First-principles data

[r2SCAN] Zr₅C₄ [R3̄m], dilute Fe impurity: solution energy of Fe = 1.55 eV, solution energy of Fe at the solubility limit = 1.73 eV, misfit volume of Fe = -6.3 Å^3